When Mo₂Si₈TaW in I4̄m2 (biaxially strained by +3% in the (001) plane, cell otherwise fixed) is calculated with GGA-PBE, the energy relative to the unstrained cell is 34.39 meV/atom and the mean in-plane stress, positive in tension is 12.43 GPa.